Computed values

According to r2SCAN meta-GGA, orthorhombic VSTe (space group I2$_{1}$2$_{1}$2$_{1}$, No. 24) has a net magnetization of 0.33 Bohr magnetons per atom.
At the r2SCAN meta-GGA level, tetragonal Ta$_{5}$Nb$_{3}$ (space group P4/mmm, No. 123) (+0.75% isotropic strain within the (001) plane) shows a strain perpendicular to the (001) plane of -0.794 %.
According to DFT (PBEsol), W2Ir3Pt3 (space group P-6m2) has a density of states within about 0.2 eV of the Fermi energy of 0.938 states/eV per atom.
At the DFT (PBEsol) level, tetragonal CaCu$_{2}$GeSe$_{4}$ (space group I$\bar{4}$, No. 82) (remark: doubtful: the gap is so narrow that the bands may be inverted) shows a conduction-band effective mass of 0.07 m₀.